gaseous GaCl(NEt2), name: chloro(diethylamido)gallium; CCSD(T)//ωB97X-D3(BJ) (remark: not checked against measurements; the ion is at best metastable); adiabatic ionization energy: 6.72 eV
gaseous AlCl2(hmds), name: (bis(trimethylsilyl)amido)dichloroaluminium; r2SCAN-D4//ωB97X-D3(BJ) (remark: not checked against measurements); adiabatic ionization energy: 8.18 eV; adiabatic electron affinity (AEA): 0.96 eV; vertical electron detachment energy of the anion: 2.38 eV
gaseous SnCl2(NMe2), name: dichloro(dimethylamido)tin; r2SCAN-D4//ωB97X-D3(BJ) (remark: not checked against measurements; the ion is at best metastable); adiabatic ionization energy: 8.15 eV
gaseous GeCl3(OSiH3), name: trichloro(siloxy)germane; CCSD(T)//ωB97X-D3(BJ) (remark: not checked against measurements; the ion is at best metastable); adiabatic ionization energy: 10.60 eV
gaseous TaCl2(OiPr)2, name: dichlorodiisopropoxotantalum; ωB97M-V//ωB97X-D3(BJ) (remark: not checked against measurements); adiabatic ionization energy: 5.56 eV
gaseous AlMe2(NC4H8), name: dimethyl(pyrrolidino)aluminium; CCSD(T)//ωB97X-D3(BJ) (remark: not checked against measurements); adiabatic ionization energy: 7.56 eV
gaseous Cu(nacnac)(OH2), name: aqua(N,N'-dimethyl-2,4-pentanediiminato)copper; PBE0-D3(BJ)//ωB97X-D3(BJ) (remark: not checked against measurements; a structure keeps a stray imaginary mode); adiabatic ionization energy: 6.01 eV
gaseous YH(NMe2), name: (dimethylamido)hydridoyttrium; ωB97M-V//ωB97X-D3(BJ) (remark: not checked against measurements); adiabatic ionization energy: 5.51 eV